A Zn atom (bonded to 4 O; to 5 O without the defect; 2.16 Å from the defect) at an O vacancy (charge +2; the missing O was bonded to 1 Ga and 2 Zn; nearest metals Zn at 2.2 Å, Ga at 2.5 Å, Zn at 2.8 Å, Ga at 3.1 Å and Ga at 3.5 Å) in amorphous InGaZnO4 was studied in LAK on r²SCAN geometries (remark: such values missed their lab check; a learned potential made the glass), where its ⁶⁷Zn C_Q equals 15.1 MHz.